{"formula": "titanium trialuminide", "sg": "I4/mmm", "case": "randomly distributed O interstitials, 6.2 point defects per 100 sites of the D0₂₂ lattice, atomic motion neglected, mean over crystal directions", "xc": "PBEsol + Kubo-Greenwood", "remark": "not checked against measurements", "residual resistivity [μΩ cm]": 99.0, "residual resistivity per defect concentration [μΩ cm per % of sites]": 16}
{"formula": "molybdenum", "sg": "Im-3m", "case": "randomly distributed substitutional Si on Mo sites, N_defects/N_sites = 6.0/100, static ions, directional average", "xc": "PBEsol + Kubo-Greenwood", "remark": "not checked against measurements", "residual resistivity [μΩ cm]": 41.3, "residual resistivity per defect concentration [μΩ cm per % of sites]": 6.9}
{"formula": "tantalum", "sg": "Im-3m", "case": "randomly distributed N interstitials, N_defects/N_sites = 12.0/100, static ions, directional average", "xc": "LDA + Kubo-Greenwood on PBEsol geometries", "remark": "not checked against measurements", "residual resistivity [μΩ cm]": 58.2, "residual resistivity per defect concentration [μΩ cm per % of sites]": 4.9}
{"formula": "NbSi2", "sg": "P6222", "case": "randomly placed Si atoms on Nb sites, 3.2 per 100 lattice sites, or 10% of the Nb sites, atoms at rest, averaged over directions", "xc": "r2SCAN + Kubo-Greenwood on PBEsol geometries", "remark": "not checked against measurements; many defects may have changed form on relaxing", "residual resistivity [μΩ cm]": 173, "residual resistivity per defect concentration [μΩ cm per % of sites]": 54}
{"formula": "ZrSi2", "sg": "Cmcm", "case": "randomly placed interstitial O atoms, 2.9 per 100 lattice sites, atoms at rest, averaged over directions", "xc": "PBEsol + Kubo-Greenwood", "remark": "not checked against measurements; over 15% unsure, as the sampled cells differ; the extrapolation to zero broadening is over 20% unsure", "residual resistivity [μΩ cm]": 71.0, "residual resistivity per defect concentration [μΩ cm per % of sites]": 24}
{"formula": "nickel disilicide", "sg": "Fm-3m", "case": "randomly distributed H interstitials, N_defects/N_sites = 5.8/100, static ions, directional average", "xc": "r2SCAN + Kubo-Greenwood on PBEsol geometries", "remark": "not checked against measurements; the extrapolation to zero broadening is over 20% unsure; may be somewhat high, as the method gives the perfect crystal a resistivity too", "residual resistivity [μΩ cm]": 9.1, "residual resistivity per defect concentration [μΩ cm per % of sites]": 1.6}
{"formula": "lithium aluminide", "sg": "Fd-3m", "case": "atomic site-swapping disorder, LRO parameter 0.75, ordered = 1, random = 0, no phonons, orientation-averaged", "xc": "LDA + Kubo-Greenwood on PBEsol geometries", "remark": "not checked against measurements", "residual resistivity [μΩ cm]": 91.1}
{"formula": "Ru80Al20 in amorphous form", "case": "quenched from the melt, no thermal motion", "xc": "PBEsol + Kubo-Greenwood", "remark": "the same calculation in r2SCAN missed its lab check on glasses; one sample is partly crystalline; a learned potential made the glass", "residual resistivity [μΩ cm]": 120}